Computed values

According to r²SCAN+rVV10, ε-Ag3Sn (space group Pmmn, orthorhombic) has a magnetization M of 0.00 μ_B/atom.
At the r²SCAN+U level, TaVO5 (space group P4/n, tetragonal) shows a magnetization M of 0.00 μ_B/atom.
At the r²SCAN+rVV10 level, HfBr3 (space group P63/mcm) shows a magnetization M of 0.00 μ_B/atom.
According to r²SCAN+rVV10, Sc3RhS6 (space group Fdd2, orthorhombic) has a magnetization M of 0.00 μ_B/atom.
According to r²SCAN, Ba4Sb6O19 (space group Pn-3, cubic) has a magnetization M of 0.00 μ_B/atom.
At the r²SCAN level, LaY3Hf2Ta2N10 (space group Amm2, orthorhombic) shows a magnetization M of 0.00 μ_B/atom.
According to r²SCAN, Y3Zr2Sn2Sb (space group Cmcm, orthorhombic) has a magnetization M of 0.00 μ_B/atom.
According to r²SCAN+rVV10, Cu5Pb2Sn4 (space group P-3m1, trigonal) has a magnetization M of 0.00 μ_B/atom.
According to r²SCAN+rVV10, Bi2CrV2WO14 (space group P-1) has a magnetization M of 0.00 μ_B/atom.
At the r²SCAN level, LaSn (space group I4_1/amd, tetragonal) shows a magnetization M of 0.00 μ_B/atom.
At the r²SCAN+rVV10 level, Li2In5As3Te4 (space group Cmc2_1, orthorhombic) shows a magnetization M of 0.00 μ_B/atom.
At the r²SCAN level, SnWO4 (space group I4_1/amd, tetragonal) shows a magnetization M of 0.00 μ_B/atom.
At the r²SCAN+U level, Y2Cu2O5 (space group Pm, monoclinic) shows a magnetization M of 0.00 μ_B/atom.
At the r²SCAN level, CaCu2Se2 (space group P-3m1) shows a magnetization M of 0.00 μ_B/atom.
According to r²SCAN, Be4Zn2As2Te3 (space group I-4m2, tetragonal) has a magnetization M of 0.00 μ_B/atom.
At the r²SCAN level, Lu2MgZrS6 (space group C2/m, monoclinic) shows a magnetization M of 0.00 μ_B/atom.